Formula & Space group & System & Theory & net spin moment [Bohr magnetons per atom] \\
\hline
CoFe₄Sn₂ & R-3m & - & PBEsol & 1.4 \\
Co₅Ni₃Ru₂ & P3m1 & - & WC & 0.9 \\
Se₇Sr₃V₂ & I4/mmm & P = 4.5 GPa & PBEsol & 0.2 \\
CrMo₂N₂Nb & P4mm & +2% biaxial strain parallel to (001) & PBEsol & 0.3 \\